Computed values

HISS run on BaMgGa in P4/nmm, on the lattice of BaMgSi finished: mean density of states in a window of roughly ±0.2 eV centred on EF = 0.649 states/eV per atom
r2SCAN run on BaRa₃Pd₂O₆ in C2 finished: ΔEf = -2.08 eV per atom
revTPSS run on MgScIrNi in F4̄3m, constrained to the MgScIrRh lattice finished: mean density of states in a window of roughly ±0.2 eV centred on EF = 0.402 states/eV per atom, mean Fermi speed = 4.129 10⁵ m/s, maximum local spin moment = 0.000 μB
HSE06 run on BaSb₂As₂O₁₁ in R3̄m finished: lowest zone-center optical phonon frequency (negative if imaginary) = -175.1 cm⁻¹